DFT results

With r²SCAN+D4, we obtain for CsKTe [F-43m] an enthalpy of formation of -1.17 eV per atom.